First-principles data

When one Xe atom in amorphous SiO2 (at one cell's bottleneck, in a ring of 9 Si and 9 O atoms, centred 2.59 Å from the nearest atom of the undisturbed glass, closest contact Xe to O 2.93 Å) is calculated with r2SCAN+rVV10 (remark: a learned potential made the glass), the jump distance is 8.8 Å, the maximum net host-atom displacement Δr_max for the jump is 0.4 Å, the barrier height of that single hop above the higher of its two minima, at coarser numerical settings is 0.78 eV and the single-jump E_a from the more stable side (coarser settings) is 1.09 eV.